First-principles data

Task: estimate the PW91 result for Ca4AsPO (space group I4mm) (3 + 3 superlattice).
Answer: hole mass (harmonic mean over directions) 0.373 m_e

Task: estimate the DFT (PBE) result for Ag2YInTe4 (space group I-4) (1 + 1 superlattice) (remark: doubtful).
Answer: hole mass (harmonic mean over directions) 1.102 m_e

Task: estimate the rSCAN result for Al2KCsF8 (space group P-4m2) (2/2 SL).
Answer: hole mass (harmonic mean over directions) 5.334 m_e

Q: What does DFT (PBE) give for GaAlN2 (space group Pmn21) (2/2 SL) (remark: doubtful)?
A: The hole mass (harmonic mean over directions) is 0.876 m_e.

Task: estimate the LAK result for Cs2SnGeBr6 (space group P4/mmm) (1 + 1 superlattice).
Answer: hole mass (harmonic mean over directions) 0.058 m_e

Task: estimate the SCAN result for SnHfPbBaO6 (space group P4mm) (1/1 SL) (remark: doubtful).
Answer: hole mass (harmonic mean over directions) 1.726 m_e

Task: estimate the r2SCAN meta-GGA result for ZrSnS3Te (space group P21) (4 + 4 superlattice) (remark: doubtful).
Answer: hole mass (harmonic mean over directions) 4.099 m_e

Q: What does DFT (PBE) give for SnC (space group P63mc)?
A: The hole mass (harmonic mean over directions) is 0.186 m_e.

Q: What does rev-vdW-DF2 give for PbSnS2 (space group Pmn21) (2/2 SL)?
A: The hole mass (harmonic mean over directions) is 0.366 m_e.

Task: estimate the DFT (PBE) result for YLaO3 (space group P3m1) (3/3 SL) (remark: doubtful).
Answer: hole mass (harmonic mean over directions) 3.404 m_e

Task: estimate the GLLB-SC result for AlGaAsP (space group Pm) (3/3 SL).
Answer: hole mass (harmonic mean over directions) 0.308 m_e

Q: What does SCAN give for K2SeBr3Cl3 (space group R3m) (1/1 SL) (remark: doubtful)?
A: The hole mass (harmonic mean over directions) is 1.408 m_e.